Computed values

Q: What does PBEsol give for a neutral aluminum-on-magnesium antisite defect in hexagonal Mg2IrAl3 in P63/mmc (36-atom supercell, elemental reference states)?
A: The defect formation enthalpy ΔHf is 0.42 eV.

Q: What does rVV10 give for a neutral indium-on-selenium antisite defect (site 1 of 3) in orthorhombic In4Se3S in Imm2 (32-atom supercell, elemental reference states)?
A: The defect formation enthalpy ΔHf is 2.10 eV.

Task: estimate the PET-MAD-S 1.6 (machine-learned potential) result for a neutral gallium-on-scandium antisite defect (site 1 of 2) in trigonal Sc2In3GaN6 in P3m1 (36-atom supercell, elemental reference states).
Answer: defect formation enthalpy ΔHf 4.46 eV

Q: What does SCAN+rVV10 give for a neutral missing arsenic atom (9-fold site) in tetragonal HfZrGe2As2 in P4mm (24-atom supercell, elemental reference states) (remark: doubtful: it includes the strain energy of another functional's geometry)?
A: The defect formation enthalpy ΔHf is 2.50 eV.